{"formula": "reaction Ti(N(CH3)2)3Cp(g) + 8 Al(CH3)2Cl(g) + 9/2 H2(g) → Al3Ti(s) + AlCp(g) + 4 Al(CH3)Cl2(g) + 3 HCN(g) + 15 CH4(g)", "xc": "optB88-vdW//rev-vdW-DF2", "remark": "this method missed its lab check, putting depositions too far uphill", "reaction energy without zero-point or thermal corrections [eV]": -1.33, "ΔG_rxn (200 °C, each gas at 1 bar) [eV]": -6.15, "ΔG_rxn (300 °C, each gas at 1 bar) [eV]": -7.18, "ΔG_rxn (400 °C, each gas at 1 bar) [eV]": -8.17}
{"formula": "reaction 2 WOF4(g) + 3/4 Si2H6(g) → W(s) + WO2F2(g) + 3/2 SiF4(g) + 9/4 H2(g)", "xc": "r²SCAN+rVV10//rev-vdW-DF2", "remark": "this method missed its lab check, putting depositions too far uphill", "reaction energy without zero-point or thermal corrections [eV]": -4.77, "ΔG_rxn (200 °C, each gas at 1 bar) [eV]": -5.78, "ΔG_rxn (300 °C, each gas at 1 bar) [eV]": -5.97, "ΔG_rxn (400 °C, each gas at 1 bar) [eV]": -6.17}
{"formula": "TiSi2 deposition via TiI4(g) + 2 SiCl4(g) + 6 H2(g) → TiSi2(s) + 8 HCl(g) + 4 HI(g)", "xc": "optB88-vdW//rev-vdW-DF2", "remark": "this method missed its lab check, putting depositions too far uphill", "reaction energy without zero-point or thermal corrections [eV]": 9.57, "ΔG_rxn (200 °C, each gas at 1 bar) [eV]": 7.17, "ΔG_rxn (300 °C, each gas at 1 bar) [eV]": 6.69, "ΔG_rxn (400 °C, each gas at 1 bar) [eV]": 6.22}
{"formula": "reaction 1/2 AlH3(N(CH3)3)(g) + 1/2 [Cu(Me-amd)]2(g) → Cu(s) + 1/2 AlH2(Me-amd)(g) + 1/2 HMe-amd(g) + 1/2 N(CH3)3(g)", "case": "HMe-amd: N,N'-dimethylacetamidine, Me-amd: N,N'-dimethylacetamidinate", "xc": "RPBE//rev-vdW-DF2", "remark": "this method missed its lab check, putting depositions too far uphill", "reaction energy without zero-point or thermal corrections [eV]": -0.96, "ΔG_rxn (200 °C, each gas at 1 bar) [eV]": -1.42, "ΔG_rxn (300 °C, each gas at 1 bar) [eV]": -1.52, "ΔG_rxn (400 °C, each gas at 1 bar) [eV]": -1.62}
{"formula": "reaction MoO2Cl2(g) + 5 SiH2I2(g) → MoSi2(s) + SiCl2(g) + 2 SiO(g) + 5/2 H2(g) + 5 HI(g) + 5 I(g)", "xc": "r²SCAN+rVV10//rev-vdW-DF2", "remark": "this method missed its lab check, putting depositions too far uphill", "reaction energy without zero-point or thermal corrections [eV]": 14.56, "ΔG_rxn (200 °C, each gas at 1 bar) [eV]": 9.04, "ΔG_rxn (300 °C, each gas at 1 bar) [eV]": 7.97, "ΔG_rxn (400 °C, each gas at 1 bar) [eV]": 6.90}
{"formula": "the reaction 5 MoOCl4(g) + 3 SiCl4(g) + 21 H2(g) → Mo5Si3(s) + 32 HCl(g) + 5 H2O(g)", "xc": "RPBE//rev-vdW-DF2", "remark": "this method missed its lab check, putting depositions too far uphill", "reaction energy without zero-point or thermal corrections [eV]": 8.57, "ΔG_rxn (200 °C, each gas at 1 bar) [eV]": 2.98, "ΔG_rxn (300 °C, each gas at 1 bar) [eV]": 1.62, "ΔG_rxn (400 °C, each gas at 1 bar) [eV]": 0.30}
{"formula": "reaction 2 MoCl4(g) + 8/3 (CH3)3CNH2(g) → Mo2N(s) + 8/3 CH3C(CH2)CH3(g) + 5/6 N2(g) + 8 HCl(g)", "xc": "r²SCAN+rVV10//rev-vdW-DF2", "remark": "this method missed its lab check, putting depositions too far uphill", "reaction energy without zero-point or thermal corrections [eV]": 5.26, "ΔG_rxn (200 °C, each gas at 1 bar) [eV]": -0.13, "ΔG_rxn (300 °C, each gas at 1 bar) [eV]": -1.04, "ΔG_rxn (400 °C, each gas at 1 bar) [eV]": -1.95}
{"formula": "reaction Pt(acac)2(g) + 19/2 O2(g) → Pt(s) + 6 CO2(g) + 4 CO(g) + 7 H2O(g)", "case": "acac: acetylacetonate", "xc": "RPBE//rev-vdW-DF2", "remark": "this method missed its lab check, putting depositions too far uphill", "reaction energy without zero-point or thermal corrections [eV]": -35.63, "ΔG_rxn (200 °C, each gas at 1 bar) [eV]": -40.34, "ΔG_rxn (300 °C, each gas at 1 bar) [eV]": -41.29, "ΔG_rxn (400 °C, each gas at 1 bar) [eV]": -42.23}